NbMo6S8 (R-3): theory against experiment

### Band gap
| source | value | notes |
|---|---|---|
| r2SCAN | 0.00 eV | calculated |
| lab | 0 eV | Chevrel phase, a metal, no gap |